Computed values

ErCoB (P4/nmm), (001) surface, no spin / r2SCAN / work function 3.4 eV
MnCo2Ga3 (P4/mmm), (103) surface / r2SCAN / work function 4.7 eV
Au2ZnGa2 (P63/mmc), (0001)-oriented surface / r2SCAN / work function 4.0 eV
Mn2FeGa3 (P4/mmm), (102) surface / r2SCAN / work function 4.4 eV
Y3Rh (Pnma), (031)-oriented surface / r2SCAN / work function 3.3 eV
ZrIr (Cmcm), (111) surface / r2SCAN / work function 3.9 eV
Zr2Co2Zn (Immm), (013) surface / r2SCAN / work function 3.8 eV
NiRh4Si2 (R-3m), (01-12)-oriented surface / r2SCAN / work function 4.5 eV
NiRh3Zn4 (P4/mmm), (103)-oriented surface, ISPIN = 1 / r2SCAN / work function 4.6 eV
MnPd5 (Cmmm), (131)-oriented surface / r2SCAN / work function 4.9 eV
Ti2ZnN (Cmcm), (001) surface / r2SCAN / work function 3.9 eV
Fe2Al9 (P21/c), (111)-oriented surface / r2SCAN / work function 4.1 eV
NaCuS2 (Cccm), (110) surface / r2SCAN / work function 4.2 eV
Ni5Ge (Cmme), (021) surface / r2SCAN / work function 4.7 eV
HfCu4Si2 (P42/mnm), (111)-oriented surface / r2SCAN / work function 4.1 eV
ZrTi2Ni (Cmcm), (110)-oriented surface, ISPIN = 1 / r2SCAN / work function 3.6 eV
CaNi5 (P6/mmm), (11-20)-oriented surface / r2SCAN / work function 3.8 eV
α-WSi2, (001)-oriented surface / r2SCAN / work function 4.6 eV; vs lab value: WSi2 (I4/mmm): work function 4.62 eV
ScMn2B2 (I4/mmm), (116) surface / r2SCAN / work function 3.9 eV
Hf2TiC3 (P-3m1), (10-12) surface / r2SCAN / work function 4.3 eV
La2Au2Cd (P4/mbm), (210)-oriented surface / r2SCAN / work function 3.7 eV
LaNiIn4 (Cmcm), (130)-oriented surface, ISPIN = 1 / r2SCAN / work function 4.1 eV
bcc Ta, (310)-oriented surface / r2SCAN / work function 3.8 eV; vs lab value: Ta (body-centered cubic, Im-3m): work function 4.12 eV (thermionic)
ZrInSn (Cmcm), (151)-oriented surface / r2SCAN / work function 4.1 eV